Calculations on the (110) surface of Nb2Al3 [C2/m] (9.7 Å film) with optB86b-vdW yield an E_vac − E_F of 3.85 eV. With r2SCAN+SOC, we obtain for the (001) surface of TaPd2 [I4/mmm] (16.7 Å film) an E_vac − E_F of 5.09 eV. Calculations on the (110) surface of CsCl-type TmCd [Pm-3m] (5.2 Å film) with GGA-PBEsol yield an E_vac − E_F of 3.31 eV. Calculations on a nanosheet of MoS2Te2Zr [Cm, No. 8] (2L) with rVV10 (remark: doubtful) yield an E_vac − E_F of 5.79 eV.